{"compound": "Ag8Fe", "space_group": "I4/mmm", "method": "PBEsol", "magnetic moment [Bohr magnetons per atom]": 0.33}
{"compound": "Al5MoTi6", "space_group": "Cmmm", "method": "optPBE-vdW", "cell volume per atom [Å3/atom]": 16.2}
{"compound": "FeGe2F6", "space_group": "P-1", "method": "evGW0@r²SCAN", "calculated E_gap [eV]": 4.29}
{"compound": "ordered Si0.5Ge0.25Sn0.25", "space_group": "Pmm2", "system": "under biaxial strain of +4.5% in the (001) plane, other dimensions fixed", "method": "r2SCAN", "remark": "without LO-TO splitting", "highest-frequency Γ mode without LO–TO splitting [cm⁻¹]": 393}
{"compound": "Mo2SSe3", "space_group": "Pmn21", "method": "LDA", "calculated E_gap [eV]": 0.93}
{"compound": "Cr2GaNaO8", "space_group": "C2/m", "system": "+2.4% (100) biaxial strain", "method": "r²SCAN0", "calculated lowest direct band-gap energy E_dir [eV]": 4.581}
{"compound": "As4BePb2Zn", "space_group": "C2", "method": "PET-MAD-S 1.6 (machine-learned potential)", "total-energy difference E − E(ordered I-42m) [meV atom⁻¹]": -5.501}
{"compound": "ordered SnS1.5Se0.5", "space_group": "P-1", "method": "LDA", "calculated lowest direct band-gap energy E_dir [eV]": 0.742}
{"compound": "ordered Hg0.6Mg0.4Te", "space_group": "R-3m", "method": "SG4", "calculated E_gap [eV]": 0.00}
{"compound": "Al6HfTiZn4", "space_group": "I-42m", "method": "r2SCAN", "density of states within about 0.4 eV of the Fermi energy [states/eV per atom]": 0.394}
{"compound": "Al3Ga5S3Se5", "space_group": "P3m1", "system": "+1.5% [1-100] uniaxial strain", "method": "SevenNet-l3i5+D3(BJ) (machine-learned potential)", "cell volume per atom [Å3/atom]": 23.6}
{"compound": "Co2FeRh", "space_group": "C2/m", "method": "BLYP", "magnetic moment [Bohr magnetons per atom]": 1.60}